Simulation summary

| compound | space group | method | highest linear electro-optical (Pockels) coefficient [pm/V] | largest EO figure of merit n³r [pm/V] | highest n³r normalized by the relative permittivity in the field direction [pm/V] |
|---|---|---|---|---|---|
| Na2C2O4N8·3H2O | C2, #5 | r²SCAN | 3.05 | 16.7 | 2.94 |